Simulation summary

rSCAN predicts that Mo3CrNb2 in R-3m (remark: doubtful: it includes the strain energy of another functional's geometry) has an energy of mixing ΔE_mix (reference states: NbCr2 and NbMo2, both in space group Fd-3m) of 18.01 meV/atom.